DFT results

reaction Al(Me-amd)I* → AlI* + Me-amd* on Al-terminated NiAl(100), Me-amd: N,N'-dimethylacetamidinate by rev-vdW-DF2 => breaking Al-N bond distance at the TS 2.52 Å, magnitude of the imaginary vibrational wavenumber at the saddle point, slab kept rigid 100 cm⁻¹, transition-state net Bader charge of the adsorbate -1.33 e, ZPE(TS) − ZPE(reactant state) 0.01 eV